First-principles data

the reaction Ru(CH2CHCH2)2(cod)* → Ru(cyclo[CCH2CH2CHCHCH2CH2CH])(CH2CHCH2)2* + H* on Ru(0001), cod: 1,5-cyclooctadiene by r2SCAN+rVV10//rev-vdW-DF2 (remark: the same calculation in rev-vdW-DF2 missed its lab check; it probably has a faster way to split) -> activation barrier relative to the adsorbed reactant 0.66 eV, Ea,app (from the gas-phase reactant) -1.22 eV
amorphous Ga-Zn-O with Ga:Zn = 1:5, O atom (bonded to 4 Zn at 1.88 to 2.34 Å), defect-free, melt-quenched sample 2 by r2SCAN (remark: such values missed their lab check; a learned potential made the glass; the sign means little, as η is near 1) -> oxygen-17 quadrupolar coupling C_Q 3.09 MHz, asymmetry ηQ of the quadrupole coupling tensor 0.98
amorphous SiO2 with 4.1 OH per nm², SiH3Cl adsorbed, 1.45 nm² cell by transition-state theory on ωB97M-V//r2SCAN+rVV10 (remark: not checked against measurements; one patch of a glass that a learned potential made; the slab has a lower form) -> Ea(molecular desorption, 250 °C) in the Arrhenius rate law 0.48 eV, log10 of the first-order rate constant for molecular desorption in s⁻¹ at 150 °C 9.4, log10 of the first-order rate constant for molecular desorption in s⁻¹ at 250 °C 10.5, log10 of the first-order rate constant for molecular desorption in s⁻¹ at 350 °C 11.3, log10 of the first-order rate constant for molecular desorption in s⁻¹ at 450 °C 11.8
an isolated pair of neutral I and Tl atoms, lowest electronic state found, head-on collision, by centre-of-mass energy by scalar-relativistic MP2 (remark: not checked against measurements; lacks spin-orbit coupling, which matters here) -> distance of closest approach r0 at E = 1 eV 2.105 Å, distance of closest approach r0 at E = 3 eV 2.020 Å, distance of closest approach r0 at E = 10 eV 1.836 Å, distance of closest approach r0 at E = 30 eV 1.597 Å, distance of closest approach r0 at E = 100 eV 1.305 Å